Calculated properties

crystal  case  functional  remark  highest occupied level of the slab (before the step, relative to vacuum) [eV]  lowest unoccupied level of the slab (before the step, relative to vacuum) [eV]  highest occupied level of the slab (after the step, with any gaseous product gone, relative to vacuum) [eV]
Si(111) surface with each topmost Si atom bonded to one H atom  etch step (*Si)GeH(OH)2 + HCl(g) → *SiH + GeHCl(OH)2(g) (HCl breaking the last Ge-Si back bond), 1.15 nm² supercell  r2SCAN+rVV10  its k-points omit Γ, so the gap may be too wide  -5.11  -3.68  -5.05